{"compound": "Al6As", "space_group": "R-3m, no. 166", "method": "r2SCAN+SOC", "remark": "doubtful: it includes the strain energy of another functional's geometry", "ΔEf [eV per atom]": 0.1}
{"compound": "RuRhAl2", "space_group": "Fm-3m, no. 225", "method": "DFT (PBEsol)", "ΔEf [eV per atom]": -0.9}
{"compound": "MgSiN2", "space_group": "P-6m2, no. 187", "method": "DFT (PBE)", "ΔEf [eV per atom]": 0.4}
{"compound": "TiW", "space_group": "P4/mmm, no. 123", "method": "r2SCAN meta-GGA", "ΔEf [eV per atom]": 0.1}
{"compound": "Y2CaS4", "space_group": "Fd-3m", "method": "PET-OMAD-S+D3(BJ) (machine-learned potential)", "ΔEf [eV per atom]": -2.2}
{"compound": "Ag2CdPb", "space_group": "F-43m, no. 216", "method": "PET-OMat-S (machine-learned potential)", "ΔEf [eV per atom]": 0.1}
{"compound": "SiSn", "space_group": "Imm2", "method": "revPBE", "ΔEf [eV per atom]": 0.2}
{"compound": "AlCu", "space_group": "P-1, no. 2", "method": "PET-MAD-S 1.6 (machine-learned potential)", "ΔEf [eV per atom]": -0.2, "measured": "AlCu (η2, C2/m): formation enthalpy = -39.9 kJ/mol"}
{"compound": "AlNbO4", "space_group": "P-421m", "method": "DFT (PBEsol)", "remark": "doubtful", "ΔEf [eV per atom]": -2.8}
{"compound": "ZnSn3O4", "space_group": "P4mm", "method": "rev-vdW-DF2", "ΔEf [eV per atom]": -1.4}
{"compound": "Ag5NI2", "space_group": "R-3m", "method": "DFT (PBEsol)", "ΔEf [eV per atom]": 0.3}
{"compound": "ordered In0.25Sc0.25Al0.5N", "space_group": "P3m1, no. 156", "method": "DFT-LDA", "remark": "doubtful: it includes the strain energy of another functional's geometry", "ΔEf [eV per atom]": -1.3}
{"compound": "Sn2Zn3O5", "space_group": "Imm2", "method": "DFT (PBEsol)", "ΔEf [eV per atom]": -1.4}
{"compound": "Ba2TiSnO6", "space_group": "P4/mmm, no. 123", "method": "DFT (PBE)", "remark": "doubtful: it includes the strain energy of another functional's geometry", "ΔEf [eV per atom]": -2.6}
{"compound": "hexagonal WO3", "space_group": "P6/mmm, no. 191", "method": "LAK", "remark": "doubtful: it includes the strain energy of another functional's geometry", "ΔEf [eV per atom]": -2.4, "measured": "WO3 (P21/c): formation enthalpy = -200.84 kcal/mol (298 K)"}
{"compound": "βII-Li3VO4", "method": "r2SCAN meta-GGA", "remark": "doubtful: it includes the strain energy of another functional's geometry", "ΔEf [eV per atom]": -2.6}
{"compound": "CoNiF4", "space_group": "I4/mcm", "method": "PBE+U", "ΔEf [eV per atom]": -2.2}
{"compound": "AuCuIn8", "space_group": "C222, no. 21", "method": "DFT (PBE)", "ΔEf [eV per atom]": -0.1}
{"compound": "ordered InSe0.5S0.5", "space_group": "Pm, no. 6", "system": "Pm order with 50% unlike pairs", "method": "DFT-LDA", "remark": "doubtful: it includes the strain energy of another functional's geometry", "ΔEf [eV per atom]": -0.5}
{"compound": "TiYSc2O6", "space_group": "R32, no. 155", "method": "DFT (PBE)", "ΔEf [eV per atom]": -3.2}
{"compound": "VFeP", "space_group": "F-43m, no. 216", "method": "PET-OMat-S (machine-learned potential)", "ΔEf [eV per atom]": -0.7}
{"compound": "RuNi3Ge2Si2", "space_group": "Pm, no. 6", "method": "optB88-vdW", "remark": "doubtful: it includes the strain energy of another functional's geometry", "ΔEf [eV per atom]": -0.3}
{"compound": "GaSe", "space_group": "Fm-3m, no. 225", "method": "PET-MAD-S 1.6 (machine-learned potential)", "remark": "doubtful: it includes the strain energy of another functional's geometry", "ΔEf [eV per atom]": -0.4, "measured": "GaSe (phase not stated): formation enthalpy = -38 kcal/mol (298 K)"}
{"compound": "Ti6C5", "space_group": "C2/m, no. 12", "method": "PET-OMAD-S (machine-learned potential)", "ΔEf [eV per atom]": -0.9}